{"formula": "Ga₃PAsSb", "sg": "P3m1, trigonal", "xc": "GGA-PBEsol", "lattice constant a [Å]": 4.057, "lattice constant c [Å]": 9.966, "density [g/cm³]": 5.106, "mean distance to the nearest neighbour [Å]": 2.434, "mean distance from Ga to its 4 nearest neighbours [Å]": 2.489}
{"formula": "TiCrCo₂Sb₂", "sg": "R3m, rhombohedral", "xc": "GGA-PBEsol", "lattice constant a [Å]": 4.092, "lattice constant c [Å]": 20.00, "density [g/cm³]": 7.925, "mean distance to the nearest neighbour [Å]": 2.477, "mean distance from Co to its 8 nearest neighbours [Å]": 2.504}